compound & case & theory & remark & shortest distance reached between the projectile and any fluorine atom [Å] & shortest distance reached between the projectile and any silicon atom [Å] & max. recoil KE of any Si slab atom [eV] & max. recoil KE of any F slab atom [eV] \\
\hline
surface obtained by adding 13.5 F atoms per nm² to pristine Si(100) with tilted dimers in p(2×2) order & one impact of a neutral 25 eV Xe atom, perpendicular incidence, target point 0.1 Å from the highest Si, line 1.30 Å from F lying 0.8 Å above the top and 1.50 Å from F lying 0.6 Å above the top, substrate at 0 K & r2SCAN molecular dynamics & one trajectory, not a mean & 2.20 & 1.96 & 5.99 & 2.72 \\